Calculated properties

surface reaction CH3C(O)CHC(CH2)O_ads → CH2C(O)CHC(CH2)O_ads + H_ads on single-crystal Ru(10-15) by rev-vdW-DF2 (remark: not checked against measurements) => reaction energy for separately adsorbed reactants and products -0.69 eV
reaction MoH2(Cp)* → MoH2* + (Cp)* on Mo(110) by r2SCAN+rVV10//rev-vdW-DF2 (remark: this method puts whole depositions too far uphill) => reaction energy for separately adsorbed reactants and products 0.08 eV